First-principles data

formula; space group; functional; remark; result
CsMg2Cd2Bi3; P4mm; PET-OMat-S (machine-learned potential); without LO-TO splitting; highest-frequency Γ mode without LO–TO splitting 212 1/cm
Ti2Al; P6_3/mmc; LDA; -; electronic density of states near the Fermi level (within about 0.2 eV) 1.110 states/eV per atom